First-principles data

r2SCAN ΔSCF on r2SCAN+rVV10 geometries gives a surface Ag atom (bonded to 9 Ag, and to Mo of the adsorbate; 0.2 Å below the adsorbate-free surface's top heavy atom) beside the adsorbed product of the step MoCl5 → MoCl4* + Cl* on bare Ag(111) surface (θ = 0.87 nm⁻²) (remark: its lab check passed, but had no case like this; may be in another magnetic state; the product may have lower forms) an Ag 3d5/2 BE (vs. E_F, one-point calibration to experiment) of 366.78 eV, a binding energy offset of the silver 3d5/2 photoemission peak from the substrate's own peak of -1.53 eV, an initial-state Ag 3d5/2 chemical shift referenced to the substrate signal of 0.09 eV and a final-state contribution to the Ag 3d5/2 core-level shift relative to the substrate peak of -1.62 eV.